1. amorphous oxide with a metal composition of In:Ga:Zn = 5:1:3, O atom (bonded to 2 In and 1 Ga; to 3 In and 1 Ga without the defect; 2.78 Å from the defect) at interstitial H (charge -1; as a hydroxyl; nearest metals Ga at 2.4 Å, In at 2.4 Å, In at 2.7 Å, Ga at 2.9 Å and In at 2.9 Å): DFT (r2SCAN) (remark: not checked against measurements; a learned potential made the glass; the structure isn't a minimum in HSE06; metals trap two of the electrons, and in HSE06 such forms are almost never as stable as charge +1; includes a lasting rearrangement of the glass; without the cell's charged background, about 0.2 eV higher per unit of positive charge; with the core hole its sign may differ) initial-state O 1s binding-energy shift (relative to its element's mean in the defect-free film) -0.26 eV, initial-state O 1s binding-energy shift (relative to the same atom without the defect) -0.27 eV
2. InGaZnO4 (amorphous), O atom (bonded to 2 In and 1 Ga; to 2 In, 1 Ga and 1 Zn without the defect; 2.59 Å from the defect) at an O vacancy (charge 0; the missing O was bonded to 2 In, 1 Ga and 1 Zn; nearest metals In at 2.1 Å, Zn at 2.2 Å, In at 2.3 Å, Ga at 2.4 Å and Zn at 3.3 Å): DFT (r2SCAN) (remark: not checked against measurements; a learned potential made the glass; with the core hole its sign may differ) initial-state O 1s binding-energy shift (relative to its element's mean in the defect-free film) 0.46 eV, initial-state O 1s binding-energy shift (relative to the same atom without the defect) 0.15 eV
3. amorphous In-Ga-Zn oxide (In:Ga:Zn = 3:1:2), O atom (bonded to 1 In, 2 Ga and 1 Zn; 3.42 Å from the defect) at an O vacancy holding two H (charge 0; as two H on metals; the missing O was bonded to 2 In and 1 Ga; nearest metals In at 1.8 Å, Ga at 2.1 Å, In at 2.4 Å, Ga at 3.1 Å and Zn at 3.4 Å): DFT (r2SCAN) (remark: not checked against measurements; a learned potential made the glass; includes a lasting rearrangement of the glass; with the core hole its sign may differ) initial-state O 1s binding-energy shift (relative to its element's mean in the defect-free film) 0.28 eV, initial-state O 1s binding-energy shift (relative to the same atom without the defect) -0.33 eV
4. amorphous InGaO_x (In/Ga = 1/5), O atom (bonded to 3 Ga; 2.58 Å from the defect) at an O vacancy (charge +2; the missing O was bonded to 3 Ga; nearest metals Ga at 2.0 Å, Ga at 2.1 Å, Ga at 2.5 Å, In at 3.0 Å and Ga at 3.3 Å): DFT (r2SCAN) (remark: not checked against measurements; a learned potential made the glass; without the cell's charged background, about 0.2 eV higher per unit of positive charge; with the core hole its sign may differ) initial-state O 1s binding-energy shift (relative to its element's mean in the defect-free film) 0.55 eV, initial-state O 1s binding-energy shift (relative to the same atom without the defect) 0.29 eV